DFT results

ωB97M-V/SMD//B3LYP-D4 gives the aqueous cleavage of the Ge-O bond of GeCl3-OGeH3 (a cluster model of GeO2) by water (3 further explicit waters, in pure water, associative path) (remark: this method missed its lab check) a Gibbs energy of the reactant complex relative to the separated reactants (25 °C) of 27.8 kJ/mol, a Gibbs energy of the first intermediate relative to the separated reactants (adduct, 25 °C) of 21.8 kJ/mol, a Gibbs energy of the second transition state relative to the separated reactants (H transfer, 25 °C) of 32.0 kJ/mol, a Gibbs energy of the second intermediate relative to the separated reactants (adduct, 25 °C) of 27.0 kJ/mol, a Gibbs energy of the third intermediate relative to the separated reactants (adduct, 25 °C) of 25.5 kJ/mol and a Gibbs energy of the product complex relative to the separated reactants (25 °C) of 26.9 kJ/mol.
LC-ωPBE-D3(BJ)/SMD//B3LYP-D4 gives the breaking of the Si-O bond in a cluster model of SiO2, Si(OH)F2-OSiH3, on reaction with H3PO4 in the aqueous phase (3 additional explicit water molecules, 1 M etchant, associative mechanism) (remark: this method missed its lab check) a Gibbs energy of the reactant complex relative to the separated reactants (25 °C) of 10.9 kJ/mol, a Gibbs energy of the first transition state relative to the separated reactants (Si-O forms, 25 °C) of 36.4 kJ/mol, a Gibbs energy of the first intermediate relative to the separated reactants (adduct, 25 °C) of 26.9 kJ/mol, a Gibbs energy of the second intermediate relative to the separated reactants (adduct, 25 °C) of 45.8 kJ/mol, a Gibbs energy of the third transition state relative to the separated reactants (Si-O breaks, 25 °C) of 50.7 kJ/mol and a Gibbs energy of the product complex relative to the separated reactants (25 °C) of 43.2 kJ/mol.
r2SCAN-D4/SMD//B3LYP-D4 predicts that the aqueous cleavage of the Si-C bond of Si(OH)2F-CH2SiH3 (a cluster model of SiC or SiCO) by OH⁻ (3 further explicit waters, etchant at 1 mol/L, associative path) (remark: this method missed its lab check) has a Gibbs energy of the reactant complex relative to the separated reactants (25 °C) of -25.0 kJ/mol, a Gibbs energy of the first transition state relative to the separated reactants (Si-O forms and 2 H transfers, 25 °C) of 30.2 kJ/mol, a Gibbs energy of the intermediate relative to the separated reactants (adduct, 25 °C) of 1.0 kJ/mol, a Gibbs energy of the second transition state relative to the separated reactants (Si-C breaks and H transfer, 25 °C) of 89.1 kJ/mol and a Gibbs energy of the product complex relative to the separated reactants (25 °C) of -101.9 kJ/mol.
ωB97M-V/SMD//B3LYP-D4 predicts that the wet-chemical oxidation of silicon by an aqueous NH3/H2O2 mixture as modeled at the Si-Si bond of the Si(SiH3)F2-SiH3 cluster (3 additional explicit water molecules, 1 M preassociated etchant, stepwise oxidation) (remark: this method missed its lab check) has a Gibbs energy of the reactant complex relative to the separated reactants (25 °C) of 19.9 kJ/mol, a Gibbs energy of the first transition state relative to the separated reactants (Si-O forms and H transfer, 25 °C) of 21.6 kJ/mol, a Gibbs energy of the intermediate relative to the separated reactants (adduct, 25 °C) of -11.9 kJ/mol, a Gibbs energy of the second transition state relative to the separated reactants (Si-O forms, Si-Si breaks and O-O breaks, 25 °C) of 21.7 kJ/mol and a Gibbs energy of the product complex relative to the separated reactants (25 °C) of -565.2 kJ/mol.